With Stillinger-Weber (force field), we obtain for HgZn3Se3Te (P3m1, #156) a C44 of 20.63 GPa, a VRH Poisson's ratio of 0.336, a polycrystalline longitudinal elastic wave velocity v_l of 3.982 km s⁻¹, a transverse acoustic velocity v_T in polycrystalline form of 1.981 km s⁻¹ and an elastic-constant Debye temperature T_D of 225.8 K.
Calculations on Sn2GeSi5 (P-42m) with SevenNet-0 (machine-learned potential) yield a C44 of 30.05 GPa, a VRH Poisson's ratio of 0.320, a Vickers hardness H_V from an empirical formula of 4.028 GPa, a polycrystalline longitudinal elastic wave velocity v_l of 5.066 km s⁻¹, a transverse acoustic velocity v_T in polycrystalline form of 2.606 km s⁻¹ and an elastic-constant Debye temperature T_D of 302.0 K.
Calculations on ScInW2O8 (P-3m1, #164) with PET-MAD-S 1.6 (machine-learned potential) yield a C44 of 15.30 GPa, a VRH Poisson's ratio of 0.280, a polycrystalline longitudinal elastic wave velocity v_l of 3.481 km s⁻¹, a transverse acoustic velocity v_T in polycrystalline form of 1.924 km s⁻¹ and an elastic-constant Debye temperature T_D of 243.6 K.
Calculations on Ca4GeSe5 (I4, #79) with PET-OMAD-S (machine-learned potential) yield a C44 of 21.40 GPa, a VRH Poisson's ratio of 0.233, a polycrystalline longitudinal elastic wave velocity v_l of 4.594 km s⁻¹, a transverse acoustic velocity v_T in polycrystalline form of 2.709 km s⁻¹ and an elastic-constant Debye temperature T_D of 306.5 K.
Calculations on Cu2ZnI4 (I-42m) with PET-MAD-S 1.6 (machine-learned potential) yield a C44 of 18.50 GPa, a VRH Poisson's ratio of 0.281, a polycrystalline longitudinal elastic wave velocity v_l of 2.760 km s⁻¹, a transverse acoustic velocity v_T in polycrystalline form of 1.523 km s⁻¹ and an elastic-constant Debye temperature T_D of 160.9 K.
With PET-OMAD-S (machine-learned potential), we obtain for HfVInC (P-3m1, #164) a C44 of 82.48 GPa, a VRH Poisson's ratio of 0.243, a polycrystalline longitudinal elastic wave velocity v_l of 4.982 km s⁻¹, a transverse acoustic velocity v_T in polycrystalline form of 2.904 km s⁻¹ and an elastic-constant Debye temperature T_D of 387.6 K.
With r2SCAN+D3(BJ), we obtain for TaVMoS6 (P3m1, #156) (remark: doubtful) a C44 of 14.42 GPa and a VRH Poisson's ratio of 0.235.
With PET-MAD-S 1.6 (machine-learned potential), we obtain for Ir3Ge (I4/mcm, #140) a C44 of 88.97 GPa, a highest phonon frequency at q = 0 for the cell used in the calculation of 283.8 cm⁻¹, a VRH Poisson's ratio of 0.312, a polycrystalline longitudinal elastic wave velocity v_l of 4.568 km s⁻¹, a transverse acoustic velocity v_T in polycrystalline form of 2.390 km s⁻¹ and an elastic-constant Debye temperature T_D of 328.5 K.
With HSE06 hybrid DFT, we obtain for HfZrMoCu (F-43m) a C44 of 64.60 GPa, a VRH Poisson's ratio of 0.321, a polycrystalline longitudinal elastic wave velocity v_l of 4.750 km s⁻¹, a transverse acoustic velocity v_T in polycrystalline form of 2.440 km s⁻¹ and an elastic-constant Debye temperature T_D of 312.0 K.
Calculations on BaAlCuAs2 (I-4m2, #119) with PET-OMAD-S (machine-learned potential) yield a C44 of 20.60 GPa, a VRH Poisson's ratio of 0.301, a polycrystalline longitudinal elastic wave velocity v_l of 4.013 km s⁻¹, a transverse acoustic velocity v_T in polycrystalline form of 2.141 km s⁻¹ and an elastic-constant Debye temperature T_D of 256.3 K.
With GGA-PBEsol, we obtain for AgCuAsO4 (I-4) a C44 of 22.62 GPa, a maximum spin magnetic moment on a single atom of 0.508 μB, a VRH Poisson's ratio of 0.321, a polycrystalline longitudinal elastic wave velocity v_l of 4.290 km s⁻¹, a transverse acoustic velocity v_T in polycrystalline form of 2.201 km s⁻¹ and an elastic-constant Debye temperature T_D of 310.3 K.
With PET-OMAD-S (machine-learned potential), we obtain for TaS (P-6m2, #187) a C44 of 128.2 GPa, a VRH Poisson's ratio of 0.332, a polycrystalline longitudinal elastic wave velocity v_l of 5.007 km s⁻¹, a transverse acoustic velocity v_T in polycrystalline form of 2.511 km s⁻¹ and an elastic-constant Debye temperature T_D of 339.9 K.
With SevenNet-0 (machine-learned potential), we obtain for Al4BSb5 (R3m, #160) a C44 of 14.18 GPa, a VRH Poisson's ratio of 0.353, a Vickers hardness H_V from an empirical formula of 2.482 GPa, a polycrystalline longitudinal elastic wave velocity v_l of 4.069 km s⁻¹, a transverse acoustic velocity v_T in polycrystalline form of 1.937 km s⁻¹ and an elastic-constant Debye temperature T_D of 214.7 K.
Calculations on LiLuS2 (P-3m1, #164) with SevenNet-0 (machine-learned potential) yield a C44 of 3.92 GPa, a VRH Poisson's ratio of 0.368, a polycrystalline longitudinal elastic wave velocity v_l of 3.509 km s⁻¹, a transverse acoustic velocity v_T in polycrystalline form of 1.604 km s⁻¹ and an elastic-constant Debye temperature T_D of 198.4 K.
Calculations on Rb4TeHI (I4mm, #107) with PET-MAD-S 1.6+D3(BJ) (machine-learned potential) yield a C44 of 6.25 GPa, a highest phonon frequency at q = 0 for the cell used in the calculation of 636.5 cm⁻¹, a VRH Poisson's ratio of 0.262, a polycrystalline longitudinal elastic wave velocity v_l of 2.537 km s⁻¹, a transverse acoustic velocity v_T in polycrystalline form of 1.440 km s⁻¹ and an elastic-constant Debye temperature T_D of 140.1 K.
Calculations on RuAgGaAl (F-43m, #216) with GGA-PBEsol yield a C44 of 82.18 GPa, a direction-averaged ω_p of 6.368 eV, a mean ρ_0 × λ over crystal directions of 8.942 10⁻¹⁶ Ω m² and a VRH Poisson's ratio of 0.404.